First-principles data

CN₂Nb₃ in Cm by HSE06 (remark: doubtful: it includes the strain energy of another functional's geometry) => formation energy -0.95 eV/atom
Ti2YS in R3m by HSE06 => formation energy -0.60 eV/atom
LaAu2Cu2 in I4/mmm by PET-OMat-S (machine-learned potential) => formation energy -0.39 eV/atom
CuLiPt₂ in Fm-3m by r²SCAN => formation energy -0.32 eV/atom
CaO₆SrTi₂ in Imm2 by r²SCAN => formation energy -3.44 eV/atom
La₂PtS in R-3m by LDA => formation energy -1.60 eV/atom
Pt6MgAl in Fm-3m by optB86b-vdW => formation energy -0.64 eV/atom
Ca₂OSnSr in P4/mmm by r²SCAN => formation energy -1.75 eV/atom
NbMo2Cu in P4/mmm by MACE-MPA-0 (machine-learned potential) => formation energy 0.14 eV/atom
InAlAsP in Pmmn by HSE06 (remark: doubtful: it includes the strain energy of another functional's geometry) => formation energy -0.16 eV/atom
AlIrMo₄Nb₂ in Pm by LDA (remark: doubtful: it includes the strain energy of another functional's geometry) => formation energy -0.21 eV/atom
ordered In₀.₅Al₀.₅Sn in P4/mmm by r2SCAN-L => formation energy 0.19 eV/atom
Al₄ScW₂ in I4/mmm by SevenNet-0 (machine-learned potential) => formation energy -0.30 eV/atom
CoMn₂Ni₃Sc₂ in Fmmm by PBEsol (remark: doubtful: it relaxed to a cell whose proportions differ from the given one's by over 8%) => formation energy -0.21 eV/atom
HfS₆Zr₂ in R-3 by optB88-vdW => formation energy -1.89 eV/atom
LiPbRhZr in F-43m by r²SCAN => formation energy -0.62 eV/atom
ZnHfO3 in R-3 by MACE-MPA-0 (machine-learned potential) => formation energy -2.76 eV/atom
TiAs2O6ClF in P3 by BEEF-vdW => formation energy -1.74 eV/atom
BeCdSe₂ in P-4m2 by PBEsol => formation energy -0.62 eV/atom
CN₅Nb₆ in Amm2 by r²SCAN => formation energy -1.20 eV/atom
AsLiSn in P6₃mc by PBEsol => formation energy -0.23 eV/atom
Cd2PbSe2S2 in Fmm2 by WC (remark: doubtful: it includes the strain energy of another functional's geometry) => formation energy -0.31 eV/atom
C₂PSbY₄ in P-6m2 by PBEsol => formation energy -0.76 eV/atom
BiKSe₂ in R3m by r²SCAN => formation energy -0.90 eV/atom
Ge₃Se in Cmcm by optPBE-vdW => formation energy 0.20 eV/atom
As₅Ga₆Sb in Cm by HSE06 => formation energy -0.27 eV/atom
CInV₂ in P6₃/mmc by r²SCAN => formation energy -0.47 eV/atom
Ge₂NiSrZn in I4mm by r²SCAN => formation energy -0.39 eV/atom
Hg₂MgSe₄Zn in P-42m by PBEsol => formation energy -0.56 eV/atom
Cu₅Sn in C2/m by r²SCAN => formation energy 0.05 eV/atom
CaCu₄Rh in F-43m by HSE06 (remark: doubtful: it includes the strain energy of another functional's geometry) => formation energy -0.08 eV/atom
ordered Hf₃Te₀.₅Se₁.₅ in Amm2 by HSE06+D3(BJ) => formation energy -1.04 eV/atom